DFT results

Task: estimate the transition-state theory on r²SCAN+rVV10 result for Mo(CO)6 adsorbed on a full inhibitor layer of butylamine (bound by BuNH2 → C4H10N* + ½ H2; 5.9 per nm²), less one molecule per cell, on clean Mo(110) (A = 1.54 nm² per cell) (remark: not checked against measurements; it binds more strongly between the inhibitors; its electronic state is in doubt; with estimated vibrations).
Answer: k_B T² d ln k_des/dT for molecular desorption at 250 °C 0.42 eV, log10 of the frequency factor for molecular desorption in s⁻¹ at 250 °C 16.4, log10 of the molecular desorption rate constant in s⁻¹ at 150 °C 11.4, log10 of the molecular desorption rate constant in s⁻¹ at 250 °C 12.4 and log10 of the molecular desorption rate constant in s⁻¹ at 350 °C 13.0

Q: What does PBE0-D3(BJ) give for the gas-phase reaction Si(NHiPr)(OMe)3 → SiH(OMe)3 + HN=CMe2 (remark: not checked against measurements)?
A: The Δ‡H at 298 K (one step) is 291.8 kJ/mol and the ΔS‡ (298 K, 1 bar), one step is -22 J/(mol K).

Q: What does B2GP-PLYP-D3(BJ)//ωB97X-D3(BJ) give for the gas-phase dissociative electron attachment e⁻ + SiF2(OiPr) → SiF(OiPr) + F⁻ (remark: not checked against measurements)?
A: The thermochemical threshold E_th(0 K) is 1.15 eV.

Q: What does B2GP-PLYP-D3(BJ)//ωB97X-D3(BJ) give for the gas-phase dissociative ionization e⁻ + Hacac → CH3C(O)CHC(CH2)OH + H⁺ + 2 e⁻ (parent molecule: acetylacetone (enol)) (remark: this method's mean absolute error is over its lab check's limit)?
A: The thermochemical threshold E_th(0 K) is 17.44 eV.

Q: What does r²SCAN ΔSCF on r²SCAN+rVV10 geometries give for a C atom (bonded to 3 H and Si; one of 3 alike) of intact adsorbed SiMe3(NMe2) on clean NiSi(010) slab (Miller indices referred to the Pnma cell with b shortest) (surface concentration Γ = 0.89 nm⁻²) (remark: its lab check passed, but had no case like this; the thin slab distorts; the surface is metastable, as it has a lower form)?
A: The carbon 1s electron binding energy below the Fermi level after calibration against a single experimental peak is 284.50 eV.

Q: What does PBE0-D3(BJ) give for the gas-phase reaction AsH2(OtBu) → AsH2(OH) + Me2C=CH2 (remark: not checked against measurements)?
A: The molar enthalpy of reaction, Δ_rH_m, at 298 K is 67.5 kJ/mol and the reaction entropy ΔS_r (298 K, 1 bar) is 171 J/(mol K).

Q: What does RPBE on rescaled r²SCAN geometries give for a free-standing (111) slab, 0.69 nm thick, of Al (Fm-3m, #225) (3-atomic-layer slab, ordered N adsorption on the top side at a coverage of 7.3 × 10¹⁴ atoms/cm², conduction along [10-1] at 300 K) (remark: not checked against measurements)?
A: The ballistic conductance per unit width at E − E_F = -0.2 eV is 7.84 G₀/nm, the ballistic conductance per unit width at E − E_F = -0.1 eV is 7.84 G₀/nm, the ballistic conductance per unit width at E − E_F = +0.1 eV is 7.45 G₀/nm and the ballistic conductance per unit width at E − E_F = +0.2 eV is 7.89 G₀/nm.

Q: What does ωB97M-V//PBE0-D3(BJ) give for the gas-phase reaction RuHI2 → RuI + HI (remark: not checked against measurements; the saddle lies below the separated products; unsure, as CCSD(T) disagrees)?
A: The Δ‡H at 298 K (one step) is 106.4 kJ/mol, the activation Gibbs energy ΔG‡ at 298 K and 1 bar for a single step is 103 kJ/mol, the activation Gibbs energy ΔG‡ at 500 K and 1 bar for a single step is 102 kJ/mol and the activation Gibbs energy ΔG‡ at 700 K and 1 bar for a single step is 101 kJ/mol.